We ran optB88-vdW//rev-vdW-DF2 on Si-terminated CoSi₂(111) with additional Si adatoms on top (surface cell area 1.12 nm²) (remark: not checked against measurements; at best metastable in rev-vdW-DF2; lies above a mixture of thinner and denser layers in rev-vdW-DF2) and found that its E_f per adsorbate at 17.0 nm⁻² (average, referenced to SiH₄(g) and H₂(g)) is -0.06 eV and its E_f per adsorbate at 18.8 nm⁻² (average, referenced to SiH₄(g) and H₂(g)) is 0.20 eV.
We ran transition-state theory on rev-vdW-DF2//r²SCAN+rVV10 on HfCl4 adsorbed on a full inhibitor layer of bis(dimethylamino)dimethylsilane (bound by SiMe2(NMe2)2 + H* → SiC4H12N* + C2H7N; 1.7 per nm²), less one molecule per cell, on amorphous HfO2 with 6.7 OH per nm² (1.19 nm² cell, gas at 10 Pa) (remark: not checked against measurements; one patch of a glass that a learned potential made; with estimated vibrations) and found that its log10 of the equilibrium fractional coverage by the intact molecule at 250 °C, ignoring reactions is 0.0.
When the reaction between the adsorbates Ti(N(CH₃)₂)2Cl₂ and Al(CH₃)₃ that leaves Ti(N(CH₃)₂)2Cl and Al(CH₃)₃Cl bound to the aluminum-terminated (110) face of Al₃Ti is calculated with harmonic transition-state theory on r²SCAN+rVV10//rev-vdW-DF2 (remark: the same calculation in rev-vdW-DF2 missed its lab check on barriers; may include the slab's own magnetism; only an estimate, as no saddle converged), the log10 of the forward reaction rate per site in s⁻¹ at unit coverages and 200 °C is 6.4, the log10 of the forward reaction rate per site in s⁻¹ at unit coverages and 300 °C is 8.2, the log10 of the forward reaction rate per site in s⁻¹ at unit coverages and 400 °C is 9.4 and the log10 kb (s⁻¹ per site, unit coverages) at 300 °C is 10.1.
We ran r²SCAN + one-dimensional multiphonon theory with HSE06 coupling on substitutional vanadium on the Si site in 4H-carborundum in P6₃mc (k configuration on the Si sublattice, M(q = +1) = 0 μ_B, M(q = 0) = 1 μ_B) (remark: such values missed their lab check badly, and real capture can be far faster) and found that its hole-capture cross section of the 0 charge state at 300 K, direct multiphonon process is 1.1e-18 cm².
When AlEt3 adsorbed on α-quartz SiO2(0001) with 9.7 geminal silanols per nm² (adsorbed without dissociation, 0.70/nm²) is calculated with HSE06-D3//r²SCAN+rVV10 (remark: the same calculation in r2SCAN+rVV10 missed its lab check; counts from the monomer, though the vapour can be largely dimers), the E_ads (negative for stable adsorption) is -1.14 eV.
We ran hybrid DFT (HSE06) on an O vacancy near the interface of amorphous Al2O3 on ZnO(11-20) (0.5 Å into the amorphous Al2O3 from interface 1, total charge +2, reaction: H in the O vacancy + H on a nearby anion → the vacancy + H2) (remark: one path at one site in one model; not checked against measurements) and found that its activation barrier in the forward direction is 0.81 eV.
We ran transition-state theory on optB88-vdW//r²SCAN+rVV10 on tetrakis(dimethylamido)molybdenum adsorbed on bare Pt(111) (1.07 nm² cell, gas at 10 Pa) (remark: not checked against measurements; its electronic state is in doubt) and found that its log10 of the equilibrium fractional coverage by the intact molecule at 250 °C, ignoring reactions is 0.0.
We ran PBEsol (partly with r²SCAN force constants) + T-matrix and Boltzmann transport on C_O in beta-gallia (threefold-coordinated O site (two tetrahedral Ga neighbors), +4 charge state, C relaxed off-site, resembling an interstitial-vacancy pair, free-carrier scattering neglected, defect concentration 1×10²⁰ cm⁻³, directionally averaged) (remark: the same calculation in r2SCAN missed its lab check on dopants that give free carriers; the defect's scattering is probably a little low; probably a little high, from the phonon mesh; rough, as an atom is too loosely held to be harmonic) and found that its suppression of the phonon thermal conductivity at 300 K is 52 % and its defect-induced thermal resistivity at 300 K is 63 m K/kW.
We ran rev-vdW-DF2 on CH4 adsorbed on bare β-Mo2N(001) (coverage 0.69 per nm², intact) (remark: the same calculation in r2SCAN+rVV10 missed its lab check; the surface is metastable, as it has a lower form) and found that its E_ads (negative for stable adsorption) is -0.19 eV.
When the reaction 1/2 Cl2(g) → Cl(surface) on silicon (100) surface, initially bare with p(2×2) buckled dimers, with 13.5 × 10¹⁴ Cl atoms/cm² adsorbed (1.18 nm² surface cell) is calculated with RPBE//r²SCAN+rVV10 (remark: r2SCAN+rVV10 missed its lab check on metals; a rebuilt layer, which a real surface needn't reach), the average reaction energy from zero to this coverage is -1.74 eV and the coverage-averaged reaction energy, 10.2 nm⁻² → this coverage is -1.34 eV.
We ran rev-vdW-DF2 on the dissociation of adsorbed CH₂COH into adsorbed CH₂CO and H on Ir(111) and found that its oxygen-hydrogen distance in the activated complex (bond being broken) is 1.37 Å, its ν_imag of the transition state (magnitude, slab frozen) is 1231 cm-1, its net Bader charge of the adsorbate at the transition state is -0.08 e and its change in forward activation energy on including zero-point energy is -0.19 eV.
We ran DFT (r2SCAN) on O trapped at a vacancy of Nb in NbAl3 in I4/mmm (remark: not checked against measurements) and found that its log₁₀ cv for 50% O trapping at 100 °C (cv in vacancies per host atom) is -27.2, its log₁₀ cv for 50% O trapping at 400 °C (cv in vacancies per host atom) is -15.3 and its log₁₀ cv for 50% O trapping at 800 °C (cv in vacancies per host atom) is -9.8.
We ran HSE06-D3//r²SCAN+rVV10 on SiF₂/α-Al₂O₃(0001) (clean surface) (adsorbed without dissociation, 0.73/nm²) (remark: not checked against measurements; partly dissociated, with a bond stretched by over 18%; at best metastable, as a reacted form is lower in r2SCAN+rVV10) and found that its E_ads (negative for stable adsorption) is -2.00 eV.
We ran HSE06 (relaxed in HSE06) on interstitial H in amorphous In-Ga-Zn-O with an In:Ga:Zn atomic ratio of 2:1:1 (remark: a learned potential made the glass; not checked against measurements; some of its traps are shallow in r2SCAN, and may ionise in a larger cell) and found that its standard deviation among sites of the energy of the hydroxyl form with two neighbouring trapped electrons minus that of the hydride form in the -1 charge state is 0.41 eV.
When the gas-phase dissociative ionization e⁻ + InH2(NMe2) → InH(NMe2)⁺ + H + 2 e⁻ is calculated with r²SCAN-D4//ωB97X-D3(BJ) (remark: not checked against measurements), the Eth (thermochemical, 0 K) is 9.50 eV.
When the reaction OH* + BuSH → SBu* + H2O (BuSH = butanethiol) on amorphous WO₃ surface bearing 4.1 OH groups per square nanometer, a model of the native oxide on W metal (10 Pa gas pressure, 1.46 nm² cell) is calculated with transition-state theory on r²SCAN+rVV10 (remark: this method missed its lab check on sticking probabilities; an upper limit; from a constrained structure, not a true saddle; one patch of a glass that a learned potential made; with estimated vibrations), the log₁₀ of the net reaction rate per surface site (s⁻¹) at 150 °C, side reactions ignored is -7.1, the log₁₀ of the net reaction rate per surface site (s⁻¹) at 250 °C, side reactions ignored is -5.8, the log₁₀ of the net reaction rate per surface site (s⁻¹) at 350 °C, side reactions ignored is -4.9 and the log₁₀ of the net reaction rate per surface site (s⁻¹) at 450 °C, side reactions ignored is -4.2.
We ran ωB97M-V//ωB97X-D3(BJ) on the gas-phase dissociation Ge(O)Me⁻ → GeO + CH3⁻ (remark: not checked against measurements) and found that its ΔE_diss(0 K) is 2.55 eV.
When the aqueous cleavage of the Ge-N bond of Ge(OH)3-NHGeH3 (a cluster model of germanium oxynitride) by acid hydrolysis with H3O⁺ (3 additional explicit water molecules, 1 M etchant, associative mechanism) is calculated with ωB97M-V/SMD//B3LYP-D4 (remark: this method missed its lab check), the contribution of the gas-phase electronic energy to Δ‡G at T = 25 °C is 66.5 kJ/mol, the continuum solvation contribution to ΔG‡ at 25 °C is -14.0 kJ/mol, the zero-point component ΔE_ZPE of the Gibbs activation energy at 25 °C is -6.5 kJ/mol, the ΔH_therm contribution to ΔG‡(25 °C) is -3.2 kJ/mol and the contribution of the entropy of activation to ΔG‡ at 25 °C (−TΔS‡) is 5.3 kJ/mol.
We ran DD-r²SCAN on a vacancy of Ga next to interstitial H in wurtzite GaN in P63mc (net spin 2 μB at charge 0 and 1 μB at charge -1) (remark: the spin is unsure; other motions may carry the capture; the carrier moves to other atoms on the way, and a lower barrier may exist; such barriers missed their lab check, and real ones can be far lower) and found that its Marcus barrier for hole capture in charge state -1 is 0.41 eV.
When an O atom (bonded to 1 In and 3 Zn; 2.96 Å from the defect) at interstitial H (charge -1; as a hydroxyl; nearest metals Zn at 2.4 Å, In at 2.5 Å, Zn at 2.5 Å, Zn at 2.9 Å and Ga at 3.1 Å) in low-density a-InGaZnO₄ (ρ = 4.75 g/cm³) is calculated with DFT (r2SCAN) (remark: such values missed their lab check; a learned potential made the glass; metals trap two of the electrons, and in HSE06 such forms are almost never as stable as charge +1), the oxygen-17 quadrupolar coupling C_Q is -1.50 MHz and the EFG tensor asymmetry is 0.25.
When a Ga atom (neighbours O at 1.84, 1.88 and 1.89 Å; nearest metal Ga at 3.13 Å; 1.81 Å from the defect) with the most spin in its sphere at an O vacancy (charge +1; the missing O was bonded to 2 In and 2 Ga; nearest metals Ga at 1.8 Å, In at 2.5 Å, Ga at 2.6 Å, In at 2.8 Å and Ga at 3.4 Å) in amorphous In-Ga oxide (In:Ga = 2:1) is calculated with HSE06 on r²SCAN geometries (remark: not checked against measurements; a learned potential made the glass; it may ionize in a larger cell; this method's Ga and In couplings were 30 to 70% too small in two measured radicals; the isotropic part lacks core polarization; this form is never the stable one in HSE06), the isotropic hyperfine coupling a_iso of gallium-69 is 2607 MHz, the ⁶⁹Ga hyperfine tensor eigenvalue closest to zero is 2536 MHz, the intermediate-magnitude principal component of the gallium-69 hyperfine interaction is 2537 MHz and the ⁶⁹Ga hyperfine tensor eigenvalue of greatest magnitude is 2749 MHz.
When HCl adspecies on the Si termination of tetragonal MoSi₂(112) is calculated with rev-vdW-DF2, the Cl–H bond distance in the adsorbate is 1.31 Å.
When a C atom (in CH3; bonded to 3 H, and to 3 Ru of the surface) of reacted AlMe3 (split into C2H6Al (on O and Ru) and CH3 (on Ru)) on Ru(0001) slab with an ordered (2×2) overlayer of O adatoms in threefold hcp positions (¼ monolayer) (coverage 0.99 × 10¹⁴ cm⁻²) is calculated with PBEsol ΔSCF on r²SCAN+rVV10 geometries (remark: its lab check passed, but had no case like this; other products may be lower), the Fermi-referenced C 1s XPS binding energy calibrated to a single measured peak is 284.00 eV.
We ran hybrid DFT (HSE06) on polar orthorhombic (Pca21) ZrO2 with La on 6.25% of the cation sites, Si on 3.12% of the cation sites and compensating vacancies on 1.56% of the O sites (stress-free, one quasi-random Zr29La2SiO63 cell) (remark: not checked against measurements; the polar phase is strongly distorted) and found that its a lattice parameter is 5.289 Å, its b lattice parameter is 5.102 Å and its lattice parameter c is 5.128 Å.
When F_O-V_Zn in zinc(II) oxide (ZnO) (charge +1, spin 1, about Cs symmetry, nucleus: Zn with 4 O at 1.94 to 2.01 Å, 2.01 Å from the atom with the most spin, mean of 2 alike, the lower in isotropic coupling's size of 2 such) is calculated with PBEsol on HSE06 geometries, the zinc-67 nuclear quadrupole coupling constant (NQCC) is 8.43 MHz and the atomic spin population (Voronoi partitioning) is 0.019 electrons.
We ran ωB97M-V//r²SCAN+rVV10 on the reaction Zn(Me2amd)* + F* + H(Me2amd)(g) → Zn(Me2amd)2* + HF(g) (Me2amd = N,N'-dimethylacetamidinate) at a top Zn atom (originally bonded to 5 F) on ZnF₂(110) facet (1.65 nm² surface cell) (remark: not checked against measurements; a state may be metastable) and found that its reaction energy of ligand uptake is 0.09 eV.
When MoO(C6H6) adsorbed on Mo(110) precovered with 10.7 O per nm² (1.12 nm² cell) is calculated with RPBE//rev-vdW-DF2 (remark: the same calculation in rev-vdW-DF2 missed its lab check on clean surfaces; the layer rearranges into a higher form than its reference, and a lower one may exist; the layer has a lower arrangement that the search missed), the ΔE_form (ref. Mo(s), CH₄(g), H₂O(g), H₂(g)) is 6.82 eV.
We ran rev-vdW-DF2 with HSE06 band edges on Siᵢ in zinc-blende boron monophosphide (chemical potentials referenced to the elemental phases) (remark: a lower state may be missing; not checked against measurements) and found that its formation energy (EF = Eg/2) is 8.14 eV and its stable charge state q at midgap EF is 0.00 e.
We ran RPBE ΔSCF on r²SCAN+rVV10 geometries on a surface Ti atom (bonded to 8 Si, and to 2 C of the adsorbate; level with the adsorbate-free surface's top heavy atom) beside intact adsorbed thiophene on bare C54-TiSi2(001) (coverage 0.64 per nm²) (remark: its lab check passed, but had no case like this; the thin slab distorts; the surface is metastable, as it has a lower form; its calibration, in a metal, may not carry over) and found that its Fermi-referenced Ti 2p3/2 XPS binding energy calibrated to a single measured peak is 453.80 eV.
We ran HISS on an O vacancy with added S near the interface of amorphous Al2O3 on amorphous In3GaZn2O8 (0.4 Å into the amorphous In3GaZn2O8 from interface 1) (remark: one site in one model; a lower structure may be missing; the passivant doesn't stay bonded at the defect; includes a wider rearrangement of the stack; an unsure charge correction; not checked against measurements) and found that its energy released on binding a free S atom, with the Fermi level at the valence-band maximum of amorphous In₃GaZn₂O₈ is 7.36 eV and its energy released on binding a free S atom, with the Fermi level at mid-gap of amorphous In₃GaZn₂O₈ is 4.17 eV.
We ran r²SCAN+rVV10 on a Cl atom (in ClH2Si; bonded to Si) of the adsorbed product of the step SiH2Cl2 → SiH2Cl* + Cl* on bare Cu(111) surface (coverage 1.14 × 10¹⁴ cm⁻²) (remark: the product may have lower forms) and found that its chlorine–silicon bond length is 2.12 Å and its z − z(top heavy atom of the adsorbate-free surface) is 2.8 Å.
When the gas-phase EI fragmentation pathway SiF(SH) + e⁻ → [SiF]⁺ + SH + 2e⁻ is calculated with PBE0-D3(BJ)//ωB97X-D3(BJ) (remark: not checked against measurements), the Eth (thermochemical, 0 K) is 11.25 eV.